DFT results

Crystal & Space group & System & Method & Remark & Lowest zone-centre optic mode frequency (negative when imaginary) [cm-1] \\
\hline
BaCdAsF & P4/nmm & - & SevenNet-0 (machine-learned potential) & - & 43.28 \\
AuPSr & I-4m2 & - & HISS & - & 57.42 \\
C2Hf2MoN & Imm2 & - & PET-MAD-S 1.6 (machine-learned potential) & - & 110.4 \\
BaBiFMg & P4/nmm & - & PET-MAD-S 1.6 (machine-learned potential) & - & 54.21 \\
Cu4La3Si4 & I-43m & - & SevenNet-l3i5 (machine-learned potential) & - & 61.07 \\
Br2HfSe & R3m & - & MACE-MPA-0 (machine-learned potential) & - & 85.66 \\
AgCl3K & R-3c & - & DFT-LDA & - & -28.17 \\
MgGeSi2N4 & I-4 & - & PET-OMat-S (machine-learned potential) & - & 96.04 \\
rock-salt nickel(II) oxide & - & biaxially strained by +0.8% in the (001) plane & r²SCAN & not the ground state & 240.9 \\
AsIn6N5 & P31m & - & SevenNet-l3i5 (machine-learned potential) & - & 68.05 \\
C12H12S4 & P21/c & - & r²SCAN+D3(BJ) & - & 18.83 \\
K2CdCl4 & C2/m & - & r²SCAN & - & 64.25 \\
SnGe4SiN8 & I-4 & - & PET-OMat-S (machine-learned potential) & - & 113.7 \\
CdO6Pb2Se & Fm-3m & - & GGA-PBEsol & - & -172.6 \\
ordered Hg0.5Mg0.5Se & R3m & - & PET-OMat-S (machine-learned potential) & - & 33.76 \\
AgAuH6Rb2 & I4/mmm & - & GGA-PBEsol & - & 52.90 \\